DFT results

formula & space group & system & method & frequency at which the normalised accumulated lattice thermal conductivity for 100 nm crystallites reaches 50% [cm⁻¹] & frequency at which the normalised accumulated lattice thermal conductivity for 100 nm crystallites reaches 90% [cm⁻¹] \\
\hline
Mg3SbN & Pm-3m, no. 221 & at T = 300 K & DFT (r2SCAN) & 118 & 295 \\